DFT (PBEsol) gives cubic perovskite KBiO3 (Pm-3m) a density of 6.550 g cm⁻³, a mean nearest-neighbor separation of 2.284 angstrom, an a of 4.218 angstrom and an average K-site bond length (12 nearest neighbors) of 2.983 angstrom. As measured, KBiO3 (Pm-3m) has a = 4.229 Å (cubic perovskite, high-pressure synthesised).